First-principles data

According to PBEsol+DMFT, tetragonal CoCu$_{3}$Pt$_{4}$ (space group P4/mmm, tetragonal) has a maximum long-time d-shell magnetic moment in the paramagnetic phase of 1.638 μ_B, a largest instantaneous d-shell magnetic moment of 1.917 μ_B and a quasi-particle mass in units of the bare band mass of 2.246.
At the PBEsol+DMFT level, tetragonal Fe$_{2}$PtNi$_{3}$ (space group P4/mmm, tetragonal) (under biaxial strain of -2.4% in the (001) plane) shows a maximum long-time d-shell magnetic moment in the paramagnetic phase of 2.225 μ_B and a largest instantaneous d-shell magnetic moment of 2.591 μ_B.
At the PBEsol+DMFT level, tetragonal CrAl$_{3}$ (space group I4/mmm, tetragonal) (-1% axial strain in the [001] direction) (remark: not the ground state) shows a maximum long-time d-shell magnetic moment in the paramagnetic phase of 2.033 μ_B and a largest instantaneous d-shell magnetic moment of 2.678 μ_B.
At the PBEsol+DMFT level, monoclinic FeCr$_{2}$Te$_{4}$ (space group C2/m, monoclinic) shows a maximum long-time d-shell magnetic moment in the paramagnetic phase of 3.228 μ_B and a largest instantaneous d-shell magnetic moment of 3.485 μ_B.
According to PBEsol+DMFT, hexagonal Co$_{4}$Cu$_{3}$Pd (space group P-6m2, hexagonal) has a maximum long-time d-shell magnetic moment in the paramagnetic phase of 1.156 μ_B, a largest instantaneous d-shell magnetic moment of 1.706 μ_B and a quasi-particle mass in units of the bare band mass of 3.082.
According to PBEsol+DMFT, SrFeAlSe4 (space group P4/nbm) has a maximum long-time d-shell magnetic moment in the paramagnetic phase of 3.276 μ_B and a largest instantaneous d-shell magnetic moment of 3.376 μ_B.
According to PBEsol+DMFT, ZrNbCN (space group Pmma) (-0.5% biaxial strain in the (001) plane) has a maximum long-time d-shell magnetic moment in the paramagnetic phase of 0.058 μ_B, a largest instantaneous d-shell magnetic moment of 1.645 μ_B and a quasi-particle mass in units of the bare band mass of 1.038.
At the PBEsol+DMFT level, hexagonal TiVInC (space group P6$_{3}$mc, hexagonal) shows a maximum long-time d-shell magnetic moment in the paramagnetic phase of 0.263 μ_B, a largest instantaneous d-shell magnetic moment of 1.835 μ_B and a quasi-particle mass in units of the bare band mass of 1.265.
At the PBEsol+DMFT level, hexagonal IrNi$_{11}$ (space group P-62m, hexagonal) shows a maximum long-time d-shell magnetic moment in the paramagnetic phase of 0.366 μ_B, a largest instantaneous d-shell magnetic moment of 1.061 μ_B and a quasi-particle mass in units of the bare band mass of 2.091.
According to PBEsol+DMFT, IrRhSn4 (space group P4/mmm) has a maximum long-time d-shell magnetic moment in the paramagnetic phase of 0.030 μ_B, a largest instantaneous d-shell magnetic moment of 1.101 μ_B and a quasi-particle mass in units of the bare band mass of 1.014.
According to PBEsol+DMFT, L21 MnCo$_{2}$Ge (under biaxial strain of +1.5% in the (001) plane) has a maximum long-time d-shell magnetic moment in the paramagnetic phase of 3.378 μ_B and a largest instantaneous d-shell magnetic moment of 3.563 μ_B.
According to PBEsol+DMFT, trigonal TlNiGaF$_{6}$ (space group P312, trigonal) has a maximum long-time d-shell magnetic moment in the paramagnetic phase of 1.932 μ_B and a largest instantaneous d-shell magnetic moment of 1.949 μ_B.
According to PBEsol+DMFT, tetragonal HfTi$_{4}$MoSi$_{4}$ (space group P4/m, tetragonal) has a maximum long-time d-shell magnetic moment in the paramagnetic phase of 0.084 μ_B, a largest instantaneous d-shell magnetic moment of 1.754 μ_B and a quasi-particle mass in units of the bare band mass of 1.109.
At the PBEsol+DMFT level, monoclinic CuZnF$_{5}$ (space group C2/m, monoclinic) shows a maximum long-time d-shell magnetic moment in the paramagnetic phase of 1.820 μ_B and a largest instantaneous d-shell magnetic moment of 1.863 μ_B.
According to PBEsol+DMFT, monoclinic TaVSi$_{6}$C$_{8}$ (space group Pm, monoclinic) has a maximum long-time d-shell magnetic moment in the paramagnetic phase of 0.392 μ_B, a largest instantaneous d-shell magnetic moment of 1.733 μ_B and a quasi-particle mass in units of the bare band mass of 1.194.
At the PBEsol+DMFT level, monoclinic VSb$_{3}$N$_{5}$ (space group Cm, monoclinic) shows a maximum long-time d-shell magnetic moment in the paramagnetic phase of 0.044 μ_B, a largest instantaneous d-shell magnetic moment of 1.584 μ_B and a quasi-particle mass in units of the bare band mass of 1.020.
According to PBEsol+DMFT, orthorhombic NbCo$_{6}$Ti$_{5}$ (space group Cmmm, orthorhombic) (P = 2 GPa) has a maximum long-time d-shell magnetic moment in the paramagnetic phase of 0.559 μ_B, a largest instantaneous d-shell magnetic moment of 1.767 μ_B and a quasi-particle mass in units of the bare band mass of 1.741.
According to PBEsol+DMFT, Co3Cu2Ni (space group C2/m) has a maximum long-time d-shell magnetic moment in the paramagnetic phase of 0.984 μ_B, a largest instantaneous d-shell magnetic moment of 1.643 μ_B and a quasi-particle mass in units of the bare band mass of 2.544.
According to PBEsol+DMFT, rhombohedral MnNi$_{2}$Al$_{4}$ (space group R-3m, rhombohedral) has a maximum long-time d-shell magnetic moment in the paramagnetic phase of 1.842 μ_B, a largest instantaneous d-shell magnetic moment of 2.489 μ_B and a quasi-particle mass in units of the bare band mass of 3.014.
According to PBEsol+DMFT, tetragonal CrCu$_{3}$ (space group I4/mmm, tetragonal) (in the unit cell of CrAl$_{3}$) has a maximum long-time d-shell magnetic moment in the paramagnetic phase of 4.408 μ_B and a largest instantaneous d-shell magnetic moment of 4.480 μ_B.
According to PBEsol+DMFT, Mn3Co4Ga (space group I4/mmm) has a maximum long-time d-shell magnetic moment in the paramagnetic phase of 3.287 μ_B and a largest instantaneous d-shell magnetic moment of 3.502 μ_B.
At the PBEsol+DMFT level, O3RuSb (space group Pm-3m, No. 221) shows a maximum long-time d-shell magnetic moment in the paramagnetic phase of 0.511 μ_B, a largest instantaneous d-shell magnetic moment of 1.391 μ_B and a quasi-particle mass in units of the bare band mass of 1.633.
At the PBEsol+DMFT level, VPtGa (space group Cmcm) (-3% uniaxial strain along [010]) shows a maximum long-time d-shell magnetic moment in the paramagnetic phase of 1.143 μ_B, a largest instantaneous d-shell magnetic moment of 2.200 μ_B and a quasi-particle mass in units of the bare band mass of 2.019.
According to PBEsol+DMFT, trigonal CrWMo$_{2}$C$_{2}$N$_{2}$ (space group P-3m1, trigonal) has a maximum long-time d-shell magnetic moment in the paramagnetic phase of 0.118 μ_B, a largest instantaneous d-shell magnetic moment of 1.905 μ_B and a quasi-particle mass in units of the bare band mass of 1.152.